crystal	case	method	remark	ΔE of reaction, isolated reactants to isolated products [eV]
SiO2 on Si(001), model 2	Si dangling bond (backed by three Si, a centre of the Pb family) near the interface, 1.1 Å into the Si from interface 1, total charge 0, reaction: Si• + H2 → Si-H + H	HSE06	one path at one site in one model; this method missed its lab check	1.19